Crystal	Theory	Work of separation [J/m²]	Shortest distance across [Å]	Interface dipole [eV]
BaSe₃(101)/BaF₂(111) stack, coincidence cell 2	r2SCAN+rVV10	0.409	2.48	0.384